an O vacancy near the interface of SiO2 on 4H-SiC, polar (0001)/(000-1) faces (interface 2 between 4H-SiC (C face, (000-1)) and amorphous SiO2, 5.3 Å into the SiO2, 2 Si nearest neighbours) was studied in TASK (remark: one site in one model; a metastable level in HSE06; the same calculation in HSE06 missed its lab check), where its Fermi level above the 4H-SiC VBM at which charge states +2 and +1 have equal formation energy equals 0.72 eV.